* SnZrCa₂N₄ [R3̄m, rhombohedral]: HSE HSE06 conduction-band complexity factor 4.1, me* (HSE06, lightest direction) 0.42 m_0, me* (HSE06, heaviest direction) 0.89 m_0, smallest HSE06 direct gap between the first and second conduction bands near the band edge 2.23 eV, assured Fermi surface complexity factor for electrons from HSE06 4.1, assured electron density-of-states effective mass (HSE06) 1.30 m_0
* AlGaGe₂Si₄Te₂ [R3m, rhombohedral]: HSE HSE06 conduction-band complexity factor 13.1, me* (HSE06, lightest direction) 0.29 m_0, me* (HSE06, heaviest direction) 8.65 m_0, smallest HSE06 direct gap between the first and second conduction bands near the band edge 0.05 eV, assured Fermi surface complexity factor for electrons from HSE06 13.1, assured electron density-of-states effective mass (HSE06) 2.37 m_0
* AlBe₄Ir [F4̄3m, cubic]: HSE HSE06 conduction-band complexity factor 3.7, me* (HSE06, lightest direction) 0.20 m_0, me* (HSE06, heaviest direction) 0.20 m_0, smallest HSE06 direct gap between the first and second conduction bands near the band edge 2.84 eV, assured Fermi surface complexity factor for electrons from HSE06 3.7, assured electron density-of-states effective mass (HSE06) 0.49 m_0
* Zn₂CuLuTe₄ [R3m, rhombohedral]: HSE HSE06 conduction-band complexity factor 6.4, me* (HSE06, lightest direction) 0.34 m_0, me* (HSE06, heaviest direction) 2.62 m_0, smallest HSE06 direct gap between the first and second conduction bands near the band edge 1.33 eV, assured Fermi surface complexity factor for electrons from HSE06 6.4, assured electron density-of-states effective mass (HSE06) 1.63 m_0
* ZrTeSe₂ [P2₁/c, monoclinic]: HSE HSE06 conduction-band complexity factor 18.7, me* (HSE06, lightest direction) 0.10 m_0, me* (HSE06, heaviest direction) 10.23 m_0, smallest HSE06 direct gap between the first and second conduction bands near the band edge 0.00 eV, assured Fermi surface complexity factor for electrons from HSE06 18.7, assured electron density-of-states effective mass (HSE06) 2.00 m_0
* Al₂GaSi₂As₃ [R3m, rhombohedral]: HSE HSE06 conduction-band complexity factor 8.4, me* (HSE06, lightest direction) 0.30 m_0, me* (HSE06, heaviest direction) 0.64 m_0, smallest HSE06 direct gap between the first and second conduction bands near the band edge 0.27 eV, assured Fermi surface complexity factor for electrons from HSE06 8.4, assured electron density-of-states effective mass (HSE06) 1.49 m_0
* Sm₅CsTe₈ [C2/m, monoclinic]: HSE (remark: without spin-orbit coupling) HSE06 conduction-band complexity factor 1.8, me* (HSE06, lightest direction) 0.22 m_0, me* (HSE06, heaviest direction) 1.68 m_0, smallest HSE06 direct gap between the first and second conduction bands near the band edge 0.31 eV, assured Fermi surface complexity factor for electrons from HSE06 1.7, assured electron density-of-states effective mass (HSE06) 0.68 m_0
* ZnYLi₄P₃ [R3m, rhombohedral]: HSE HSE06 conduction-band complexity factor 5.4, me* (HSE06, lightest direction) 0.35 m_0, me* (HSE06, heaviest direction) 1.02 m_0, smallest HSE06 direct gap between the first and second conduction bands near the band edge 1.48 eV, assured Fermi surface complexity factor for electrons from HSE06 5.4, assured electron density-of-states effective mass (HSE06) 1.39 m_0
* gallium(III) sulfide [R3̄m, rhombohedral]: HSE HSE06 conduction-band complexity factor 3.4, me* (HSE06, lightest direction) 0.24 m_0, me* (HSE06, heaviest direction) 0.31 m_0, assured Fermi surface complexity factor for electrons from HSE06 3.4, assured electron density-of-states effective mass (HSE06) 0.59 m_0, minimum direct CB1–CB2 splitting near the CBM (HSE06, up to 5 eV) 3.03 eV
* TiBi₂O₅ [Cmc2₁, orthorhombic]: HSE HSE06 conduction-band complexity factor 1, me* (HSE06, lightest direction) 0.49 m_0, me* (HSE06, heaviest direction) 1.44 m_0, smallest HSE06 direct gap between the first and second conduction bands near the band edge 0.36 eV, assured Fermi surface complexity factor for electrons from HSE06 1, assured electron density-of-states effective mass (HSE06) 0.66 m_0
* SnBe₂P₂Se [I4̄m2, tetragonal]: HSE HSE06 conduction-band complexity factor 4.4, me* (HSE06, lightest direction) 0.32 m_0, me* (HSE06, heaviest direction) 0.51 m_0, smallest HSE06 direct gap between the first and second conduction bands near the band edge 0.36 eV, assured Fermi surface complexity factor for electrons from HSE06 4.3, assured electron density-of-states effective mass (HSE06) 1.13 m_0
* zirconium triselenide [P2₁/m, monoclinic]: HSE HSE06 conduction-band complexity factor 5.4, me* (HSE06, lightest direction) 0.13 m_0, me* (HSE06, heaviest direction) 5.57 m_0, smallest HSE06 direct gap between the first and second conduction bands near the band edge 0.19 eV, assured Fermi surface complexity factor for electrons from HSE06 5.4, assured electron density-of-states effective mass (HSE06) 1.12 m_0